Computed values

## SnSi8C [R3m]
r2SCAN+SOC results
formation energy from the elements: 0.30 eV per atom

## Ir3GaB [R-3m]
BEEF-vdW results
remark: doubtful: it includes the strain energy of another functional's geometry
formation energy from the elements: -0.20 eV per atom

## HfTi3MoS10 [P3m1]
r2SCAN+rVV10 results
remark: doubtful: it includes the strain energy of another functional's geometry
formation energy from the elements: -1.45 eV per atom

## Y4BSeS2 [Imma], Imma order with 46% unlike pairs
r2SCAN+SOC results
remark: doubtful: it includes the strain energy of another functional's geometry
formation energy from the elements: -1.83 eV per atom